- S at the coincidence-site interface formed by joining Cu(111) to W(110), area per solute 1.11 nm², surface cell ratio 10:8, relative rotation 5.3°, residual W strain -0.3% / -2.3%: r2SCAN (remark: not checked against measurements; an idealized interface, with no sites tried inside the W) minimum segregation energy over all sites, relative to a substitutional site in bulk Cu (negative if bound) -0.58 eV
- V-doped Cu Σ5 (310)[001] symmetric tilt grain boundary (fcc), most open Cu substitutional site, solute coverage 1/0.81 nm⁻²: r2SCAN (remark: this method missed its lab check) segregation energy ΔE_seg from a bulk Cu substitutional site (negative if bound) -0.65 eV